Within DFT-PBEsol, the Ge5 Si1 (010) surface in Imm2, #44 (H-terminated 12.0 Å slab) is found to have a slab thickness between the outermost non-H nuclei of 9.882 angstrom and a shortest distance between non-H atoms of 2.394 angstrom.
Within DFT-PBEsol, the (110) surface of zinc-blende SiGe in F-43m (9.8 Å film, hydrogen-capped) is found to have a slab thickness between the outermost non-H nuclei of 7.798 angstrom and a shortest distance between non-H atoms of 2.389 angstrom.